r2SCAN meta-GGA run on HfN (#225), vacancy-mediated palladium diffusion, on N's site, paired with a vacancy of N finished: Bader charge of Pd (at the transition state) = -1.46 e, magnetic moment of Pd (at the transition state) = 0 μB, relaxation volume (at the transition state) = 21.8 Å³, shortest Pd-N distance (at the transition state) = 2.11 Å, shortest Pd-Hf distance (at the transition state) = 2.45 Å
r2SCAN meta-GGA run on MoSi2 (#139), vacancy-mediated palladium diffusion, on Mo's site, paired with a vacancy of Mo finished: Bader charge of Pd (in the lowest state) = -0.64 e, magnetic moment of Pd (in the lowest state) = 0 μB, relaxation volume (in the lowest state) = -1.0 Å³, shortest Pd-Si distance (in the lowest state) = 2.58 Å, shortest Pd-Mo distance (in the lowest state) = 3.16 Å
r2SCAN on r2SCAN+rVV10 geometries run on uncovered (111) face of palladium, surface Pd atom (bonded to H and 9 Pd; level with the adsorbate-free surface's top heavy atom; one of 2 alike) beside reacted SiH(NMe2)3 (split into C6H18N3Si (on Pd) and H (on Pd)), coverage 0.95 per nm² (remark: other products may be lower) finished: Bader charge of Pd (ground state) = 0.00 e, Bader charge of Pd (with the core hole, counting its charge) = 0.19 e
r2SCAN meta-GGA run on Pd substituted at the Ru position in non-crystalline Ru72B28, mean over sites (remark: a learned potential made the glass) finished: Bader charge of Pd = -0.24 e, Bader volume of Pd = 13.9 Å³, magnetic moment of Pd = 0 μB, distance from Pd to its nearest atom = 2.18 Å
r2SCAN meta-GGA run on Cu (#225), brittle cleavage along a (100) sheet of Pd solutes occupying Cu lattice sites, 3.92 Pd per nm² or 1 per 4 primitive cells of the plane, neutral cell, cut between atomic planes 1.79 Å apart, with Pd on the relaxed surface after cleaving finished: Bader charge of Pd = -0.36 e, shortest Pd-Cu distance = 2.53 Å, height of Pd above the outermost host atom = 0.13 Å